| Compound | Space group | Method | net spin moment [Bohr magnetons per atom] |
|---|---|---|---|
| CoFeTi4S8 | P-1 | DFT (r2SCAN) | 0.2 |
| Y3Fe2Ga3O12 | Ia-3d | r²SCAN+U | 0.0 |